Calculated properties

| compound | symmetry | theory | calculated minimum vertical band gap [eV] |
|---|---|---|---|
| 3R-MoSSe | R3m | PBE | 1.633 |